Computed values

## dolomite CaMg(CO3)2 [R-3]
DFT-r2SCAN results
total magnetic moment per atom: 0.00 μB per atom

## triclinic MgNb6O16 (magnesium niobium oxide) [P1, no. 1], temperature: 300
DFT-r2SCAN results
κ_L along the highest-κ direction at 300 K (r2SCAN, BTE): 5.27 W m-1 K-1
average LTC at 300 K excluding isotope scattering, from r2SCAN Boltzmann transport calculations: 3.26 W m-1 K-1
four-phonon scattering fraction for heat-carrying modes at 300 K from the Boltzmann transport equation with r2SCAN: 11.2 %
Λ_50 at 300 K (phonon BTE, r2SCAN): 3.5 nm
a-axis lattice thermal conductivity at 300 K (r2SCAN, phonon BTE): 2.36 W m-1 K-1
lattice thermal conductivity along the b axis at 300 K (BTE, r2SCAN): 2.39 W m-1 K-1

## tetragonal DyCuZnSi2 (dysprosium copper zinc silicide) [I-4m2, no. 119]
DFT-r2SCAN results
cell volume per atom: 16.2 Å³ per atom

## monoclinic GdNiO2 (gadolinium nickel oxide) [C2/m, no. 12]
r2SCAN+U results
total magnetic moment per atom: 0.00 μB per atom

## orthorhombic LaLuV2O6 (lanthanum lutetium vanadium oxide) [Pmc2_1, no. 26], temperature: 300
Boltzmann equation in PET-OMat, on a structure that the potential relaxed and DFT didn't results
directionally averaged lattice contribution to the thermal conductivity at 300 K (MLFF + BTE): 2.89 W m-1 K-1
lattice thermal conductivity along the most conductive direction at 300 K from the Boltzmann transport equation with a machine-learned potential: 3.33 W m-1 K-1
smallest principal value of the MLIP-based BTE lattice thermal conductivity tensor at 300 K: 2.36 W m-1 K-1
ratio of largest to smallest principal lattice thermal conductivity at 300 K from the phonon Boltzmann equation with a machine-learnt potential: 1.41
average isotopically pure lattice thermal conductivity at 300 K (BTE, machine-learning potential): 2.89 W m-1 K-1
average fractional linewidth Γ/ω at T = 300 K from the phonon BTE with an ML potential: 3.03 %

## cubic Li2AgSb (lithium silver antimonide) [F-43m, no. 216], gap: HSE06, wavelength: 365, period: 100, width: 30, height: 150
an index that was given by hand results
remark: with an index that was given by hand
wire-grid PER at 365 nm: 63.1 dB
optical transmission through the wire-grid polarizer (WGP) at 365 nm: 58 %
index of refraction of the film at 365 nm: 3.95
365 nm k value of the film: 2.47

## triclinic BaMo4O8 (barium molybdenum oxide) [P-1, no. 2]
DFT-r2SCAN results
calculated minimum direct band gap: 0.34 eV

## Li16Hf8WMo7O48 [P1]
r2SCAN+U results
compression modulus: 116 GPa

## rhombohedral Gd-Ir-Zn compound Gd2Ir3Zn [R-3m, no. 166], (01-12) surface
DFT-r2SCAN results
work function: 3.65 eV

## monoclinic Tc7C (technetium carbide) [P2_1, no. 4]
DFT-r2SCAN results
cell volume per atom: 13.2 Å³ per atom

## hexagonal TiBeGe (titanium beryllium germanide) [P6_3/mmc, no. 194], (11-24) surface
DFT-r2SCAN results
surface energy σ: 1.76 J/m2

## tetragonal ZnMnGa4S8 (zinc manganese gallium sulfide) [P-4, no. 81]
DFT-r2SCAN results
crystal density: 3.63 g cm⁻³
energy relative to competing phases: 1 meV atom⁻¹
E_coh: 3.72 eV/atom

## tetragonal SrCuF4 (strontium copper fluoride) [I4/mcm, no. 140]
Boltzmann equation in the hybrid HSE06 results
fractional contribution of the wave-like channel to κ_ph at T = 300 K (BTE, HSE06 force constants): 9.58 %
mean relative phonon linewidth at 300 K (HSE06): 3.7 %

## Li5US5 [C2/m]
DFT-r2SCAN results
total magnetic moment per atom: 0.00 μB per atom

## NaLi2Ga [Fm-3m]
DFT-r2SCAN results
compression modulus: 24 GPa

## monoclinic TaNb4C4N [C2/m, no. 12]
anisotropic Eliashberg theory in r2SCAN results
superconducting transition temperature from anisotropic Eliashberg theory with the r2SCAN functional: 17.4 K